- Pd₃Ca₂O₈ (No. 12), temperature: 300, mass of: Ca, mass: 112.4: Boltzmann equation in r2SCAN+U, with Ca's mass set to 112.4 fraction of κ_L due to wave-like tunneling at 300 K from the r2SCAN+U Boltzmann transport equation with one element's atomic mass altered 1.26 %, τ_4ph⁻¹/τ_tot⁻¹ of heat-carrying modes (300 K, BTE, r²SCAN+U, modified mass for one element) 3.7 %, Λ_50 at 300 K (phonon BTE, r2SCAN+U, mass of one element changed) 70.3 nm, lattice thermal conductivity along the a axis at 300 K from the Boltzmann transport equation using r²SCAN+U, with the mass of one element altered 10.84 W m⁻¹ K⁻¹, b-axis κ_L at 300 K (r2SCAN+U, phonon BTE, one element's mass altered) 15.17 W m⁻¹ K⁻¹, phonon thermal conductivity in the c direction at 300 K from the BTE with r2SCAN+U force constants and an artificial mass for one element 15.36 W m⁻¹ K⁻¹
- Cu₂Ba₄O₇ (No. 14), temperature: 300, mass of: Ba, mass: 87.6: Boltzmann equation in r2SCAN+U, with Ba's mass set to 87.6 fraction of κ_L due to wave-like tunneling at 300 K from the r2SCAN+U Boltzmann transport equation with one element's atomic mass altered 8.22 %, τ_4ph⁻¹/τ_tot⁻¹ of heat-carrying modes (300 K, BTE, r²SCAN+U, modified mass for one element) 5.1 %, Λ_50 at 300 K (phonon BTE, r2SCAN+U, mass of one element changed) 35.2 nm, lattice thermal conductivity along the a axis at 300 K from the Boltzmann transport equation using r²SCAN+U, with the mass of one element altered 4.16 W m⁻¹ K⁻¹, b-axis κ_L at 300 K (r2SCAN+U, phonon BTE, one element's mass altered) 3.97 W m⁻¹ K⁻¹, phonon thermal conductivity in the c direction at 300 K from the BTE with r2SCAN+U force constants and an artificial mass for one element 4.05 W m⁻¹ K⁻¹
- GaSbO₄ (No. 65), temperature: 300, mass of: Ga, mass: 52.0: Boltzmann equation in r2SCAN+U, with Ga's mass set to 52 fraction of κ_L due to wave-like tunneling at 300 K from the r2SCAN+U Boltzmann transport equation with one element's atomic mass altered 1.00 %, τ_4ph⁻¹/τ_tot⁻¹ of heat-carrying modes (300 K, BTE, r²SCAN+U, modified mass for one element) 4.0 %, Λ_50 at 300 K (phonon BTE, r2SCAN+U, mass of one element changed) 63.4 nm, lattice thermal conductivity along the a axis at 300 K from the Boltzmann transport equation using r²SCAN+U, with the mass of one element altered 36.71 W m⁻¹ K⁻¹, b-axis κ_L at 300 K (r2SCAN+U, phonon BTE, one element's mass altered) 18.87 W m⁻¹ K⁻¹, phonon thermal conductivity in the c direction at 300 K from the BTE with r2SCAN+U force constants and an artificial mass for one element 47.89 W m⁻¹ K⁻¹
- WMg₃O₆ (No. 148), temperature: 300, grain: 20, mass of: Mg, mass: 54.9: Boltzmann equation in r2SCAN+U, with Mg's mass set to 54.9 fraction of κ_L due to wave-like tunneling at 300 K from the r2SCAN+U Boltzmann transport equation with one element's atomic mass altered 20.80 %, τ_4ph⁻¹/τ_tot⁻¹ of heat-carrying modes (300 K, BTE, r²SCAN+U, modified mass for one element) 8.0 %, Λ_50 at 300 K (phonon BTE, r2SCAN+U, mass of one element changed) 28.7 nm, lattice thermal conductivity along the a axis at 300 K from the Boltzmann transport equation using r²SCAN+U, with the mass of one element altered 3.30 W m⁻¹ K⁻¹, b-axis κ_L at 300 K (r2SCAN+U, phonon BTE, one element's mass altered) 3.30 W m⁻¹ K⁻¹, phonon thermal conductivity in the c direction at 300 K from the BTE with r2SCAN+U force constants and an artificial mass for one element 2.90 W m⁻¹ K⁻¹